DFT results

- O vacancy with added H near the interface of monoclinic HfO2(001) on amorphous SiO2, at a depth of 2.0 Å in amorphous SiO2 from interface 1: r2SCAN (remark: one site in one model; a nearby site is lower; a lower state of another sort isn't counted; includes a wider rearrangement of the stack; not checked against measurements) H binding energy at fixed charge state q = 0 (free-atom reference, positive = bound) 2.05 eV, binding energy (positive if bound) relative to a free H atom (Fermi level at the CBM of monoclinic HfO2) 3.64 eV
- V_N–H complex near the SiO2/polar GaN interface, depth 1.3 Å in the GaN, Ga-polar (0001) face against SiO2, interface 1: r2SCAN (remark: one site in one model; the defect moves or rebonds away from this site; includes a wider rearrangement of the stack; its depth differs with its charge; not checked against measurements) H binding energy at fixed charge state q = +1 (free-atom reference, positive = bound) 2.02 eV, H binding energy at fixed charge state q = 0 (free-atom reference, positive = bound) 3.33 eV, energy cost of removing the bound H as a free atom with EF at the conduction band edge of GaN 3.33 eV
- N on O's site with added H near the interface of amorphous Al2O3 on amorphous InGaZn4O7, 2.2 Å into the amorphous InGaZn4O7 from interface 1: r2SCAN (remark: one site in one model; the passivant doesn't stay bonded at the defect; its depth differs with its charge; not checked against measurements) H binding energy at fixed charge state q = +1 (free-atom reference, positive = bound) 4.51 eV
- an O vacancy with added H near the interface of amorphous Hf0.5Zr0.5O2 on amorphous SiO2, 0.3 Å into the amorphous Hf0.5Zr0.5O2 from interface 1: HISS (remark: one site in one model; not checked against measurements) H binding energy at fixed charge state q = +1 (free-atom reference, positive = bound) 4.14 eV, H binding energy at fixed charge state q = 0 (free-atom reference, positive = bound) 2.01 eV
- As on Ga's site with added H near the interface of Al2O3 on cation-terminated In0.5Ga0.5As(001), 9.3 Å into the In0.5Ga0.5As from interface 2, the lower cation-terminated (001) face of In0.5Ga0.5As against Al2O3: HISS (remark: one site in one model; not checked against measurements) H binding energy at fixed charge state q = 0 (free-atom reference, positive = bound) 1.89 eV
- P_Si–H near the SiO2-on-Si(001) interface, model 3, 7.7 Å from interface 1 on the Si side: r2SCAN (remark: one site in one model; the passivant doesn't stay bonded at the defect; its depth differs with its charge; not checked against measurements) binding energy relative to an isolated H atom with the Fermi level at the Si valence band maximum (positive = bound) 0.98 eV
- Fe on Ga's site with added H near the interface of Si3N4 on the polar faces of GaN, 3.2 Å into the GaN from interface 1, the Ga face, (0001), of GaN against Si3N4: HISS (remark: one site in one model; not checked against measurements) binding energy relative to an isolated H atom (positive if bound) with the Fermi level at the valence band maximum of GaN 4.08 eV
- Si on Ga's site with added H near the interface of Si3N4 on the polar faces of Al0.25Ga0.75N, interface 1: metal-face Al0.25Ga0.75N(0001)/Si3N4, 3.2 Å into Al0.25Ga0.75N: HISS (remark: one site in one model; the passivant doesn't stay bonded at the defect; its depth differs with its charge; not checked against measurements) H binding energy at fixed charge state q = +1 (free-atom reference, positive = bound) 0.78 eV
- V_CH complex close to the SiO2-on-polar-4H-SiC interface, 3.8 Å from the SiO2/4H-SiC(0001) Si-face interface (interface 1), on the 4H-SiC side: HSE06 (remark: one site in one model; the passivant doesn't stay bonded at the defect; not checked against measurements) H binding energy at fixed charge state q = -1 (free-atom reference, positive = bound) 2.71 eV, H binding energy Eb (free-atom reference, positive if bound, EF at the 4H-SiC CBM) 2.21 eV
- O on N's site with added H near the interface of pseudomorphic Al0.25Ga0.75N on GaN(0001), depth 4.2 Å in the GaN, Ga-polar (0001) face against Al0.25Ga0.75N, interface 1: HISS (remark: one site in one model; the passivant doesn't stay bonded at the defect; not checked against measurements) binding energy relative to an isolated H atom (positive if bound) with the Fermi level at the valence band maximum of GaN 3.05 eV, binding energy with respect to free atomic hydrogen for a mid-gap Fermi level in GaN (positive means favourable) 1.02 eV, energy cost of removing the bound H as a free atom with EF at the conduction band edge of GaN 1.59 eV
- W on Ga's site with added H near the interface of amorphous Al2O3 on β-Ga2O3(-201), at a depth of 7.0 Å inside the β-Ga2O3, measured from interface 1: r2SCAN (remark: one site in one model; the passivant doesn't stay bonded at the defect; not checked against measurements) H binding energy at fixed charge state q = +3 (free-atom reference, positive = bound) 2.47 eV, binding energy (positive if bound) relative to a free H atom (Fermi level at mid-gap of β-Ga2O3) 2.16 eV
- an O vacancy with added H near the interface of amorphous SiO2 on amorphous InGaZnO4 (model 2), 1.2 Å into the amorphous InGaZnO4 from interface 1: HISS (remark: one site in one model; the defect moves or rebonds away from this site; a lower state of another sort isn't counted; an unsure charge correction; a lower structure may be missing; the passivant doesn't stay bonded at the defect; its depth differs with its charge; not checked against measurements) binding energy with respect to atomic H (positive = exothermic binding) at EF = EV of amorphous InGaZnO4 5.68 eV, dissociation energy for release of a free H atom, EF at midgap of a-InGaZnO4 3.90 eV, binding energy Eb referenced to an isolated H atom, positive for a bound state, for the Fermi level at the conduction band minimum of amorphous InGaZnO4 2.12 eV
- V_O–H complex near the a-Al2O3/bixbyite In2O3(001) interface, at a depth of 5.2 Å in amorphous Al2O3 from interface 1: r2SCAN (remark: one site in one model; the defect moves or rebonds away from this site; a lower structure may be missing; the passivant doesn't stay bonded at the defect; includes a wider rearrangement of the stack; its depth differs with its charge; not checked against measurements) H binding energy at fixed charge state q = +2 (free-atom reference, positive = bound) -0.15 eV
- P on Si's site with added H near the interface of HfO2/SiO2 on Si(001), 7.2 Å beneath the top (001) surface of Si in contact with SiO2, interface 1: HSE06 (remark: one site in one model; not checked against measurements) H binding energy at fixed charge state q = +1 (free-atom reference, positive = bound) 0.68 eV
- an O dangling bond (backed by one Si) with added H near the interface of amorphous SiO2 on monolayer MoS2, 1.1 Å into the amorphous SiO2 from interface 1: HISS (remark: one site in one model; a lower structure may be missing; the same calculation in HSE06 missed its lab check) H binding energy at fixed charge state q = 0 (free-atom reference, positive = bound) 5.77 eV, Eb relative to an isolated H atom (positive if bound), EF at midgap of monolayer MoS2 4.62 eV, energy to remove the bound H as a free atom, with EF at the CBM of monolayer MoS2 3.55 eV
- P on Ge's site with added H near the interface of pseudomorphic Si0.5Ge0.5 on Si(001), 3.5 Å into the Si0.5Ge0.5 from interface 1: HSE06 (remark: one site in one model; not checked against measurements) H binding energy at fixed charge state q = +1 (free-atom reference, positive = bound) 0.61 eV
- O on N's site with added H near the interface of Al2O3 on Al0.25Ga0.75N(0001), depth 3.6 Å in the Al0.25Ga0.75N, Ga-polar (0001) face against Al2O3, interface 1: HISS (remark: one site in one model; the passivant doesn't stay bonded at the defect; not checked against measurements) H binding energy at fixed charge state q = +1 (free-atom reference, positive = bound) -0.74 eV
- dangling bond on a Ga atom bonded to three N, with H added, near the interface of HfO2 on GaN(0001), depth 0.7 Å in the GaN, Ga-polar (0001) face against HfO2, interface 1: r2SCAN (remark: one site in one model; a lower structure may be missing; not checked against measurements) binding energy with respect to free atomic hydrogen for a mid-gap Fermi level in GaN (positive means favourable) 2.53 eV, energy cost of removing the bound H as a free atom with EF at the conduction band edge of GaN 3.54 eV
- O DB (two Al backbonds) + H near the a-Al2O3/ML-MoS2 interface, at a depth of 1.2 Å in amorphous Al2O3 from interface 1: HSE06+D3(BJ) (remark: one site in one model; includes a wider rearrangement of the stack; a lower structure may be missing; not checked against measurements) H binding energy at fixed charge state q = 0 (free-atom reference, positive = bound) 5.54 eV
- oxygen-vacancy–hydrogen complex near the interface of an amorphous ZrO2 film on amorphous SiO2, at a depth of 1.2 Å in amorphous ZrO2 from interface 1: r2SCAN (remark: one site in one model; not checked against measurements) H binding energy at fixed charge state q = +1 (free-atom reference, positive = bound) 3.51 eV, binding energy Eb referenced to an isolated H atom, positive for a bound state, for the Fermi level at the conduction band minimum of amorphous ZrO2 2.55 eV